With DFT-PBEsol, we obtain for Cl replacing Si at the (114)[11̄0] STGB in C11b WSi₂ (one solute atom per 0.82 nm²) (remark: not checked against measurements) a segregation energy at the most stable site, relative to a substitutional site in bulk WSi₂ (negative = favorable segregation) of -1.73 eV.